{"formula": "Al2BP3", "sg": "P3m1", "xc": "LDA", "calculated bandgap energy [eV]": 0.93}
{"formula": "Sn3Ir2Fe", "sg": "Cmmm", "xc": "PBEsol", "calculated bandgap energy [eV]": 0.00}
{"formula": "BiSc2SbSe4Te2", "case": "2D sheet, under an in-plane biaxial strain of -1%", "xc": "HSE06", "calculated bandgap energy [eV]": 1.77}
{"formula": "NiCo2Ti", "sg": "P4/mmm", "xc": "r²SCAN", "remark": "doubtful", "calculated bandgap energy [eV]": 0.00}
{"formula": "TaLi3Se2Te2", "sg": "Cm", "xc": "HSE06", "calculated bandgap energy [eV]": 2.77}
{"formula": "cubic InP", "sg": "F-43m", "xc": "HSE06", "calculated bandgap energy [eV]": 1.04, "observed": "band gap 1.35 eV (sphalerite, at Γ)"}
{"formula": "L12 FePd3", "sg": "Pm-3m", "case": "+2.4% equibiaxial strain in (001)", "xc": "r²SCAN", "calculated bandgap energy [eV]": 0.00, "observed": "unstrained FePd3 (Pm-3m): band gap 0 eV (a metal, no gap)"}
{"formula": "PtS2", "case": "2D sheet", "xc": "PBE", "calculated bandgap energy [eV]": 1.74}